compound  space group  system  method  computed E_gap [eV]  measured
PbNi5Si  P4/mmm  -  PBEsol+DMFT  0.0  -
VPdTe4  Cm  -  BEEF-vdW  0.0  -
RhPd3  Pmmn  on the lattice of RhNi3  r2SCAN  0.0  -
Hf5SSe4Te5  P3m1  at the lattice parameters of Pt5SSe4Te5  r2SCAN+rVV10  0.0  -
PbHSeBr  P63mc  -  r2SCAN  2.8  -
SnS2  P21/c  -  r2SCANh  3.0  SnS2 (berndtite, P-3m1): band gap 2.1 eV
Zn2SeO  P-4m2  -  PBEsol+U+D4  0.6  -
V2NbZrGe2  P4mm  -  HSE06  0.0  -
Mg4SSe2Te  Pmm2  at 2 GPa  HSE06@PBE  2.8  -
AlGa6N6Sb  R3m  -  GAM  0.0  -
CaBaGeS4  P2_1/m  -1% strain applied along the [100] axis  r2SCAN  2.9  -
GeSi3  P3m1  at the lattice parameters of SnSi3  HSE06  1.0  -
ReCo3  P63/mmc  on the lattice of ReIr3  optB88-vdW  0.0  -
HgPbZn2Te4  C2/m  -  r2SCAN  0.0  -
lutetium chloride  P6_3/m  -  HSEsol  5.1  -
PtNiSi2  Pm  -  AM05  0.0  -
Ga3AlSe3S  P3m1  at 1.5 GPa  HSE06+D3(BJ)  1.6  -
CaNi2GeSi  P4/nmm  -  HISS  0.0  -
SnCuCo2  Fm-3m  -  r2SCAN+rVV10  0.0  -
TiHf2S6  P-31m  -  HSE06  1.4  -
InCr6P  Pm-3  at the lattice parameters of Cr6AlP  MS1  0.0  -
AuCo3Ca2  R-3m  -  HSEsol  0.0  -
CuNpAsO  P4/nmm  -  HSE06  0.0  -
hafnium ditelluride  P-3m1  -  PBEsol  0.0  -